DFT results

Formula, Space group, System, Theory, Frequency of the lowest Γ-point optical mode (negative values denote imaginary frequencies) [1/cm]
MgTl2Se4, R-3m, on the lattice of MgIn2Se4, PET-OMAD-S+D3(BJ) (machine-learned potential), 19.83